palladium silicide (Pd$_2$Si) (space group P-62m), aluminum-for-silicon substitution, most stable of the symmetry-inequivalent sites by r²SCAN => partial charge on aluminum from Bader analysis 1.90 e, Al magnetic moment 0 Bohr magnetons, V$_{rel}$ 1.9 Å³, shortest aluminum-palladium distance 2.48 Å
Ir(CH$_2$CHCH$_2$)(CO)$_3$* + O* → Ir(CH$_2$CHCH)(CO)$_3$* + OH* on Ir(111) predosed to 7.4 O per nm², cell cross-section 1.61 nm^2 by harmonic transition-state theory on optB88-vdW//rev-vdW-DF2 (remark: the same calculation in rev-vdW-DF2 missed its lab check on clean surfaces' barriers; a ligand is bound by another atom than usual; an adsorbed state may be short-lived; the barrier may be far too high, as the path may not begin at the reactant's lowest pose; may be too fast, as any rise to the separated fragments isn't counted) => 200 °C forward rate constant per site at unit coverages, log10(k/s⁻¹) -2.2, 300 °C forward rate constant per site at unit coverages, log10(k/s⁻¹) 0.6, 400 °C forward rate constant per site at unit coverages, log10(k/s⁻¹) 2.6
SiH$_2$I$_2$* → SiH$_2$I* + I* on the Ni-terminated (100) surface of δ-Ni$_2$Si (b < a < c setting) with 2.9 CH$_2$CHCH$_2$/nm² preadsorbed, cell cross-section 1.05 nm^2 by r2SCAN+rVV10//rev-vdW-DF2 (remark: the same calculation in rev-vdW-DF2 missed its lab check on clean surfaces' barriers; the layer rearranges into a higher form than its reference, and a lower one may exist; it may split as it lands; the barrier may be too high, as the path starts above the reactants' lowest state; the saddle has no imaginary mode on a rigid slab; the barrier may be too low, as DFT didn't follow the whole path) => intrinsic activation energy of the surface step, from the adsorbed reactant 0.84 eV
MoC (space group P-6m2), interstitial F, another low site, F takes a site of C and pushes that atom out, F next to 6 Mo and 3 C, host C displaced off the lattice sites, 0.43 Å from the nearest ideal C site by r²SCAN => lowest of the three local vibrational mode energies of F (host atoms fixed) 23 meV, intermediate ħω of the three localized F modes in a rigid host lattice 51 meV, energy of the highest of the three local vibrational modes of F in a frozen host lattice 72 meV
substrate-free film of 2 cation layers cut parallel to (100) from crystalline GeO$_2$ of the α-PbO$_2$ structure type (Pbcn), indexed with a = 4.3 Å, b = 5.3 Å, c = 4.8 Å, no adsorbates by PBEsol on r2SCAN+rVV10 geometries (remark: not checked against measurements) => relative energy of the corresponding bulk phase (bulk rutile, P42/mnm, taken as zero) 98.0 meV per cation
cubic boron nitride, sulfur-for-nitrogen substitution complexed with a hydrogen interstitial defect, charge +1, spin 1/2, about Cs symmetry, nucleus: N with 4 B at 1.53 to 1.57 Å, 3.6 Å from the atom with the most spin, mean of 2 alike by HSE06 (remark: this charge is never the stable one) => PAW-sphere p spin population of the atom 0.006 electrons
cubic diamond (carbon), substitutional germanium complexed with a carbon self-interstitial, charge -2, Cs symmetry, local vibrational mode: the highest of 5 found about its light atoms, mainly a stretch of C-C by r²SCAN (remark: the defect has a further local mode, which wasn't calculated) => kinetic energy distribution (KED) fraction for the C atom in the defect 0.58, fraction of the mode's kinetic energy on one C atom 1.33 Å from the defect C atom 0.35, fraction of the mode's kinetic energy on one C atom 1.37 Å from the defect C atom 0.06, displacement angle θ relative to ⟨100⟩ (defect C) 27 deg
ruthenium aluminide (RuAl) (space group Pm-3m), W randomly substituted for Al, 24% of Al sites, equivalent to 11.8 per 100 total lattice sites, no thermal vibrations, isotropic average by LDA + Kubo-Greenwood on PBEsol geometries => electrical resistivity in the T → 0 limit 122 μΩ cm, ρ$_{res}$/c (c = defect concentration) 10 μΩ cm per % of sites
the aqueous equilibrium [Sb(OH)6]⁻ + C2H4O2 ⇌ [Sb(C2H3O2)(OH)5]⁻ + H2O, ligand, in any protonation state: acetate by LC-ωPBE-D3(BJ)/SMD//B3LYP-D4 with no outer waters (remark: not checked against measurements, and ωB97M-V/SMD's mean absolute error on binding constants is 9.3 log units) => decimal logarithm of the equilibrium constant K at 25 °C 0.6
the reaction WO2Cl2* → WOCl2* + O* on Si-terminated tetragonal WSi2(112) precovered with 18.5 W per nm², 1.24 nm² cell by harmonic transition-state theory on rev-vdW-DF2 (remark: this method missed its lab check on clean surfaces' barriers; the barrier may be too high, as the path starts above the reactants' lowest state; the surface itself rearranges; the layer is metastable; only an estimate, as no saddle converged; may be too fast, as any rise to the separated fragments isn't counted; further bonds break past the saddle) => log10 of the reaction probability per incident gas molecule at 300 °C 0.0
reaction 1/2 [Cu(iPr-amd)]2(g) → Cu(s) + 1/2 HiPr-amd(g) + 1/2 CH3CH(CH3)NC(CH3)NC(CH3)CH3(g), HiPr-amd: N,N'-diisopropylacetamidine, iPr-amd: N,N'-diisopropylacetamidinate by RPBE//rev-vdW-DF2 (remark: this method missed its lab check, putting depositions too far uphill) => electronic reaction energy ΔE$_r$ -0.32 eV, ΔG$_{rxn}$ (200 °C, each gas at 1 bar) -0.89 eV, ΔG$_{rxn}$ (300 °C, each gas at 1 bar) -1.00 eV, ΔG$_{rxn}$ (400 °C, each gas at 1 bar) -1.11 eV
hafnium carbide (HfC) (space group Fm-3m), vacancy-mediated migration of indium, Hf-site substitutional–vacancy pair, vacancy also on the Hf site by optB86b-vdW on r2SCAN geometries (remark: not checked against measurements; a lower resting form isn't counted; a lower path may be missing; activation energies built on it missed their lab check) => barrier to long-range 3D migration 5.12 eV, E$_{saddle}$,max (solute hops) − E$_{min}$ (solute–vacancy pair) 2.92 eV
bare Mo(110) slab, C atom (bonded to 3 H and N; C-N 1.47 Å; one of 7 alike) of intact adsorbed Mo(NMe2)4, θ = 0.89 nm⁻² by r2SCAN+rVV10 (remark: partly dissociated, with a bond stretched by over 18%) => shortest C–H bond length 1.10 Å, longest C–H bond 1.11 Å, height h above the top non-H atom of the adsorbate-free slab 2.7 Å
α-quartz silica (space group P3$_2$21), fluorine-for-oxygen substitution complexed with a germanium-for-silicon substitution, ground-state structure at each charge state q by HSE06 (remark: the supercell may bias an open shell's anisotropy; not checked against measurements) => lowest principal value of the force dipole tensor at defect charge q = 0 (positive when it dilates the crystal) 2.3 eV, intermediate eigenvalue of the elastic dipole tensor in charge state 0 (positive for lattice expansion) 4.1 eV, elastic dipole tensor, max. principal value (q = 0, > 0 for expansion) 7.0 eV
gaseous BH2(NiPr2), name: (diisopropylamino)borane by binary-encounter-Bethe (BEB) theory on Hartree-Fock orbitals with an ωB97M-V threshold (remark: this method missed its lab check) => maximum total electron-impact ionization cross section 20.0 Å²
bare WC(0001), ending in W, ordered monolayer of the thiol C6H6S (R-SH → RS* + ½ H2, R = phenyl), 3.42 molecules per nm², 1 per cell by r2SCAN+rVV10 on rev-vdW-DF2 geometries (remark: not checked against measurements; a ring has leant over, and binds through its carbons) => SAM formation energy per molecule vs the unfunctionalized surface and gas-phase precursor (negative if exothermic) -3.08 eV
Si dangling bond back-bonded to two Si and one O near the HfSiO$_4$/Si(001) interface, 0.6 Å into the Si from interface 2, the lower (001) face of Si against HfSiO4, total charge 0, reaction: Si-H + HF → Si-F + H2 by RPBE (remark: one path at one site in one model; an end point may not be fully relaxed; not checked against measurements) => energy of the final state relative to the initial state -0.66 eV
bare 4H-SiC(11-20), recoil ejection of C from the surface, single trajectory, C bonded to 4 Si atoms of the slab and 1.56 Å lower than the highest atom, given 17.77 eV of kinetic energy along the outward normal, 1.07 nm² supercell, T = 0 K by r2SCAN molecular dynamics => F$_{restoring}$ on C at t = 37.7 fs 2.12 eV/Å, F$_{restoring}$ on C at t = 45.92 fs 1.81 eV/Å, F$_{restoring}$ on C at t = 58.26 fs 0.81 eV/Å, F$_{restoring}$ on C at t = 72.76 fs 0.25 eV/Å
bare θ-TaN(0001), ending in Ta, surface Ta atom (bonded to 3 N, and to F of the adsorbate; 0.1 Å above the adsorbate-free surface's top heavy atom; one of 5 alike) beside reacted MoF6 (split into F4Mo (on Ta) and 2 × F (on Ta)), θ = 1.12 nm⁻² by RPBE ΔSCF on r2SCAN+rVV10 geometries (remark: its lab check passed, but had no case like this; the surface is metastable, as it has a lower form; other products may be lower) => Ta 4f7/2 core-level shift with respect to the substrate line -0.35 eV
gaseous cyclopentanone by binary-encounter-Bethe (BEB) theory on G0W0 levels//ωB97X-D3(BJ) (remark: not checked against measurements) => total ionization cross section at an incident electron energy of 10 eV 0.0402 Å², total ionization cross section at an incident electron energy of 12 eV 0.241 Å², total ionization cross section at an incident electron energy of 15 eV 1.32 Å², total ionization cross section at an incident electron energy of 20 eV 4.26 Å², total ionization cross section at an incident electron energy of 30 eV 8.93 Å², total ionization cross section at an incident electron energy of 50 eV 13.0 Å²
Si(111), with one H on each top Si atom, then modified (added HF: 1.7 per nm²), recoil ejection of Si(SiH)F2 from the surface, kick along the outward normal to the group Si(SiH)F2 as a whole, which has 3 Si-Si bonds to the surface and whose Si lies 2.98 Å below the highest atom, 1.15 nm² cell at 0 K by r2SCAN molecular dynamics (remark: not checked against measurements; it's so stretched that it may come apart) => estimated outward kinetic energy of the ejected SiF$_2$(SiH) after a recoil of 24.88 eV 13.45 eV
atomic O adsorbed on Ru/Si-terminated CsCl-type RuSi(110) precovered with 12.3 Si per nm², cell cross-section 0.97 nm^2 by rev-vdW-DF2 => minimum bond length from adsorbed-species oxygen to surface silicon 1.68 Å
a Si vacancy with added 4 H near the interface of SiO2 on the polar faces of 4H-SiC, 0.7 Å into the 4H-SiC from interface 1, the Si face, (0001), of 4H-SiC against SiO2 by HSE06 (remark: one site in one model) => spin-only total magnetic moment of the supercell, charge state 0 0.00 Bohr magnetons
amorphous In-Ga-Zn-O (In:Ga:Zn = 2:3:1), O atom (bonded to 3 Ga at 1.86 to 1.93 Å), undefected host, quenched structure no. 7 by HSE06 on r2SCAN geometries (remark: such values missed their lab check; a learned potential made the glass) => ¹⁷O QCC (C_Q) 5.06 MHz
Nb on Hf's site near the interface of amorphous HfO2 on amorphous SiO2, 0.2 Å into the amorphous HfO2 from interface 2, at a site bonded to 7 O by TASK (remark: one site in one model; a metastable level in HSE06; includes a wider rearrangement of the stack; not converged with the cell's size; the same calculation in HSE06 missed its lab check) => E$_t$ − E$_v$ (-2/-3), a-HfO$_2$ 3.07 eV
SrO (space group Fm-3m), cleavage on the (110) plane, cut between atomic planes 1.82 Å apart, with Sr and O outermost on both sides by r2SCAN+rVV10 on r2SCAN geometries (remark: not checked against measurements) => ideal work of separation to form two surfaces relaxed with (1×1) periodicity 2.93 J m-2, rigid W$_{sep}$ (both faces together, unrelaxed) 3.31 J m-2, ideal cleavage strength (rigid separation, estimated at the opening where the r2SCAN stress peaks) 17.7 GPa
tantalum (Ta) (space group Im-3m), migration of the nitrogen interstitial, at the top of the highest barrier on the 3D diffusion pathway, 4 Ta neighboring N by r²SCAN => lower local-mode energy ħω_⊥ of nitrogen transverse to the path (frozen host) 72 meV, higher vibrational energy ħω of N perpendicular to the migration path (host atoms fixed) 72 meV
SrZrO$_3$ (perovskite, 8 f.u. cell, 6 Hf in place of Zr), constant-strain, single-domain values at 0 K for one stress-free quasirandom P21/m structure, pseudocubic axes ordered a ≤ b ≤ c by r2SCAN+rVV10 with PBEsol's Born charges and ε∞ (remark: not checked against measurements) => large-signal ε$_r$ (E ∥ a, ±1 MV/cm) 29.8, electric-field-induced polarisation in the a direction at 1 MV/cm 2.55 μC/cm2, ESD at 1 MV/cm along a 1.27 J/cm³
near-interfacial O vacancy in the Al$_2$O$_3$/InP(001) heterostructure (In-terminated substrate), 4.6 Å into the amorphous Al2O3 from interface 1, the upper cation-terminated (001) face of InP against Al2O3, at a site bonded to 3 Al by HSE06 (remark: one site in one model; shallow levels aren't counted; a charge may be bound only by the small cell; a lower structure may be missing) => q (E$_{VBM}$ ≤ E$_F$ ≤ E$_{CBM}$, InP) 2 e
P interstitial in a-Ni$_{60}$Nb$_{40}$, largest-void insertion with ionic relaxation, mean of the per-site values by r²SCAN (remark: this method missed its lab check; a learned potential made the glass; single hops understate the barrier to diffusion) => smallest single-jump activation barrier 1.10 eV
CH$_3$CH$_2$I(a) → CH$_3$CHI(a) + H(a) on Ru(0001) precovered with 1.3 2,3-dimethylbutadiene/nm², 1.59 nm² cell, dmbd: 2,3-dimethylbutadiene by RPBE//rev-vdW-DF2 (remark: any barrier to entering the layer is left out; only an estimate, as no saddle converged; further bonds break past the saddle; the top lies below the separated reactants or products) => energy of the activated complex relative to the reactant in the gas phase 0.84 eV
cubic BN (F-43m) containing 2.7×10²¹ cm⁻³ substitutional Si on N sites (3.12% site fraction), neutral dopants in a periodic supercell, lattice constants fixed at the undoped r2SCAN values, 3m site symmetry, without SOC by HSE06 on r2SCAN geometries (remark: not checked against measurements; another form is close in energy, and other methods may prefer it) => calculated mean energy of the majority-spin Si p level in the gap above the valence band edge 1.84 eV, calculated onset of the majority-spin Si p-derived gap state above the VBM 1.72 eV, calculated highest energy of the majority-spin Si p-like gap state above the top of the valence band 1.96 eV, occupancy f of the majority-spin gap level with Si p character 100 %, Si site projection of the spin-majority Si p-derived gap state 27 %